Simulation summary

Task: estimate the HISS result for an N vacancy near the interface of Si3N4 on the polar faces of GaN (3.3 Å into the GaN from interface 2, the N face, (000-1), of GaN against Si3N4, at a site bonded to 4 Ga, Fermi level at the VBM of GaN, against N2 molecules) (remark: one site in one model; not checked against measurements).
Answer: E^f (q = +3) -1.38 eV, E^f (q = +2) -0.33 eV, E^f (q = +1) 0.71 eV, E^f (q = 0) 4.11 eV and E^f (q = -1) 7.59 eV

Q: What does HSE06 give for the point defect Re_Mo in molybdenite (MoS2) (P6_3/mmc, hexagonal)?
A: The maximum stable charge state, q_max is 1 e and the q_min (lowest stable charge state) is 0.00 e.

Q: What does HSEsol give for Sn on In's site next to a vacancy of Ga in InGaZnO4 (P2/m) (with its cations ordered, in its lowest form at each charge) (remark: its two charges lie on unlike sites or axes; not checked against measurements)?
A: The transition level ε(-1/-2) measured from the VBM is 1.25 eV, the pressure coefficient of the (-1/-2) transition level relative to the valence band maximum is -2 meV/GPa and the rate of change with pressure of E_C − E_T for the (-1/-2) level is 25 meV/GPa.

Q: What does PBE0-D3(BJ)//ωB97X-D3(BJ) give for gaseous 1,3-C4F6 (name: hexafluoro-1,3-butadiene) (remark: this method's mean absolute error is over its lab check's limit)?
A: The electron affinity (adiabatic) is 0.41 eV.

Task: estimate the optB88-vdW//rev-vdW-DF2 result for the reaction MoO2Cl2* + H* → MoO2Cl* + HCl* on Si-terminated tetragonal MoSi2(112) (remark: the same calculation in rev-vdW-DF2 missed its lab check; a lower path, on which other bonds change too, may exist; only an estimate, as no saddle converged).
Answer: E_act vs. separately adsorbed reactants 2.35 eV

Q: What does ωB97X-D3(BJ) give for gaseous CH (name: methylidyne)?
A: The zero-point energy E_ZP is 0.178 eV and the ω_e is 2874 cm^-1.

Q: What does DD-r2SCAN give for the point defect W_Hf in baddeleyite-type HfO2 (net spin 2 μB at charge 0 and 3 μB at charge -1) (remark: the host also self-traps holes; such values missed their lab check)?
A: The vertical optical emission energy, defect to valence band, charge -1 before capture is 3.86 eV.

Q: What does r2SCAN give for an O atom (bonded to 1 In and 2 Ga; 2.60 Å from the defect) at an O vacancy holding one H (charge -1; as H on metal; the missing O was bonded to 1 In, 1 Ga and 1 Zn; nearest metals In at 2.2 Å, In at 2.6 Å, Ga at 3.3 Å, Zn at 3.6 Å and Ga at 3.8 Å) in amorphous In-Ga-Zn-O (In:Ga:Zn = 2:1:1) (remark: such values missed their lab check; a learned potential made the glass; it may ionize in a larger cell; metals trap two of the electrons, and in HSE06 such forms are almost never as stable as charge +1; includes a lasting rearrangement of the glass)?
A: The nuclear quadrupole coupling constant C_Q of ¹⁷O is 4.67 MHz and the η_Q is 0.20.

Task: estimate the TASK on r2SCAN geometries result for crystalline InAs (F-43m) containing 6.25 Si_In impurities per hundred In sites (1.1×10²¹ cm⁻³) (periodic array of neutral dopants, at the undoped r2SCAN+rVV10 lattice, no spin-orbit coupling) (remark: not checked against measurements).
Answer: doped-to-undoped band velocity ratio at the Fermi surface, corrected for supercell band folding 0.97, Bloch character of the unfolded band at the Fermi energy 87 %, proportion of the band's wavefunction weight on Si sites at E = E_F 6.0 % and replaced-atom character of the undoped band at the Fermi surface 3.2 %

Q: What does LAK on r2SCAN geometries give for an O atom (bonded to 1 In and 2 Ga; 2.47 Å from the defect) at interstitial H (charge -1; as H on metal; nearest metals In at 1.9 Å, Ga at 2.0 Å, Ga at 2.1 Å, Ga at 2.8 Å and Zn at 3.4 Å) in amorphous In-Ga-Zn-O (In:Ga:Zn = 4:2:3) (remark: such values missed their lab check; a learned potential made the glass; usually not the lowest form at this charge)?
A: The nuclear quadrupole coupling constant C_Q of ¹⁷O is 5.16 MHz.

Task: estimate the HSE06 result for Li on Cd's site in wurtzite CdSe (P63mc) (remark: spin-orbit coupling matters here, and is left out; not checked against measurements).
Answer: transition level ε(+1/-1) measured from the VBM 0.14 eV and transition level ε(+1/-1) measured down from the CBM 1.44 eV

Task: estimate the optB88-vdW//rev-vdW-DF2 result for adsorbed Rh(CH2CHCH2)(CH2CCH2) on the Si-terminated (011) surface of MnP-type RhSi (axis convention b < a < c) (remark: the same calculation in rev-vdW-DF2 missed its lab check).
Answer: formation energy E_f with respect to solid rhodium and gaseous CH4 and H2 4.95 eV

Task: estimate the r2SCAN result for gallium impurity at the CSL Σ9 (221)[1-10] symmetric tilt boundary in fcc silver (one solute atom per 0.76 nm²) (remark: not checked against measurements).
Answer: solute energy at the most stable free-surface site on either side of the fracture, relative to substitutional solution in bulk Ag (negative = segregates) -0.18 eV

Task: estimate the PBEsol ΔSCF on r2SCAN+rVV10 geometries result for a surface Ti atom (bonded to 8 Si, and to As of the adsorbate; level with the adsorbate-free surface's top heavy atom) beside intact adsorbed AsH3 on bare C54-TiSi2(001) (coverage 0.64 per nm²) (remark: its lab check passed, but had no case like this; the thin slab distorts; the surface is metastable, as it has a lower form; at best metastable, as a reacted form is lower).
Answer: Ti 2p3/2 BE shift from the substrate signal 0.35 eV

Q: What does HSE06 ΔSCF on r2SCAN+rVV10 geometries give for a C atom (in C2F3O2; bonded to 3 F and C) of reacted CF3COOH (split into C2F3O2 (on Si) and H (on N)) on amorphous Si3N4 with 4.3 NH2 and 4.3 NH per nm² (coverage 0.86 per nm²) (remark: not checked against measurements; one small patch, and a learned potential made the glass; the surface is metastable, as it has a lower form; other products may be lower; less sure, as electrons probably drifted into a level that the hole pulls down)?
A: The C 1s CLS vs. the C site with 3 F and one C as bonded neighbors in gas-phase CF3COOH is -1.91 eV.

Q: What does r2SCAN+rVV10 with HSE06 band edges give for O on Te's site in trigonal Te (P3121) (with the pure elements as reservoirs) (remark: an unsure finite-size correction; not checked against measurements)?
A: The formation energy for E_F in the middle of the band gap is -0.11 eV and the equilibrium charge state for a mid-gap Fermi level is 0.00 e.

Q: What does r2SCAN-D4//PBE0-D3(BJ) give for the gas-phase reaction Ta(NEt)(OiPr)3 → Ta(NEt)H(OiPr)2 + Me2CO (remark: not checked against measurements)?
A: The reaction enthalpy at 298 K is 201.0 kJ mol⁻¹.

Task: estimate the PBEsol (partly with r2SCAN force constants) + T-matrix and Boltzmann transport result for the point defect Ge_B in c-BP (charge +1, no free-carrier scattering, 1e20 defects/cm³) (remark: the same calculation in r2SCAN missed its lab check on dopants that give free carriers; from a small supercell, whose images affect the defect strongly).
Answer: avg. phonon-defect scattering rate (ΔM only, f = 1.5 THz) 0.17 ns⁻¹, avg. phonon-defect scattering rate (ΔM only, f = 2 THz) 0.61 ns⁻¹, avg. phonon-defect scattering rate (ΔM only, f = 3 THz) 4.6 ns⁻¹, avg. phonon-defect scattering rate (ΔM only, f = 4 THz) 31 ns⁻¹, avg. phonon-defect scattering rate (ΔM only, f = 6 THz) 180 ns⁻¹ and avg. phonon-defect scattering rate (ΔM only, f = 8 THz) 74 ns⁻¹

Q: What does r2SCAN molecular dynamics give for the recoil ejection of Cl from the surface of initially bare Cu(110), then modified (added Cl: 1.4 per nm²) (kick along the outward normal to the Cl atom, which has 2 Cl-Cu bonds to the surface and is outermost, 0.72 nm² cell at 0 K, one trajectory after a recoil of 4.014 eV) (remark: the fragment may still share charge with the slab where its flight was stopped)?
A: The magnetisation integrated within the Cl's atomic spheres at t = 13.04 fs is 0.00 μB, the magnetisation integrated within the Cl's atomic spheres at t = 24.44 fs is 0.00 μB, the magnetisation integrated within the Cl's atomic spheres at t = 40.91 fs is 0.00 μB, the magnetisation integrated within the Cl's atomic spheres at t = 57.68 fs is 0.00 μB and the magnetisation integrated within the Cl's atomic spheres at t = 81.7 fs is 0.36 μB.

Task: estimate the r2SCAN+rVV10 result for the band of the C-H stretch of CH bonded to two C (5 modes per cell) at the reacting site after the step O-H* + SiPh(OMe)3 → O-SiPh(OMe)2* + MeOH on OH-terminated amorphous SiO2 (4.1 OH nm⁻²) (1.5 nm² cell) (remark: such values missed their lab check in r2SCAN+rVV10; one small patch, and a learned potential made the glass; the product may have lower forms).
Answer: intensity-weighted average harmonic wavenumber 3154 cm^-1, anharmonic wavenumber estimated from a Morse potential 3028 cm^-1 and harmonic vibrational frequency upon H-to-D isotopic substitution 2333 cm^-1

Q: What does optB88-vdW//rev-vdW-DF2 give for Al(CH3CH(CH2)CH3)2(N(CH3)2) adsorbed on Al-terminated Al3Ti(110) (remark: the same calculation in rev-vdW-DF2 missed its lab check on binding energies)?
A: The Gibbs adsorption energy within the harmonic approximation at 200 °C and 10 Pa is -0.42 eV, the Gibbs adsorption energy within the harmonic approximation at 300 °C and 10 Pa is -0.11 eV and the Gibbs adsorption energy within the harmonic approximation at 400 °C and 10 Pa is 0.20 eV.

Q: What does RPBE//rev-vdW-DF2 give for Cu(CH3N(CH3)CH2C(CH3)O) adsorbed on Al-terminated θ-CuAl2(001) (remark: the same calculation in rev-vdW-DF2 missed its lab check)?
A: The formation energy w.r.t. Cu(s) + CH4(g) + H2O(g) + NH3(g) + H2(g) is 5.51 eV.

Q: What does rev-vdW-DF2 on r2SCAN+rVV10 geometries give for the reaction Si-O + HF → Si-F + H-O of one molecule with one Si-O bond in Si2N2O in non-crystalline form (mean over 3 typical bonds) (remark: barely checked against measurements; a learned potential made the glass; probably about 0.2 eV too low, to judge by coupled cluster on molecules; at some sites the attacked bond doesn't fully break; at some sites a higher saddle may lie on the way)?
A: The energy of the transition state with respect to the separated reactants (free molecule and glass) is 1.53 eV and the transition-state energy above the molecule's lowest state beside the bond is 1.59 eV.

Q: What does r2SCAN+rVV10 give for a Hf atom (bonded to 4 O, and to 3 O of the surface) of intact adsorbed Hf(OMe)4 on amorphous Al2O3 surface at a coverage of 7.2 OH per nm² (coverage 0.90 per nm²) (remark: one small patch, and a learned potential made the glass; the surface is metastable, as it has a lower form; partly dissociated, with a bond stretched by over 18%; a bond of the surface opens)?
A: The min. Hf-O bond distance is 1.94 Å, the longest Hf–O bond is 2.33 Å, the minimum Hf–O bond distance to the substrate is 2.19 Å, the d_max(Hf–O_surf) is 2.37 Å and the vertical offset Δz from the highest non-H atom of the pre-adsorption surface is -0.1 Å.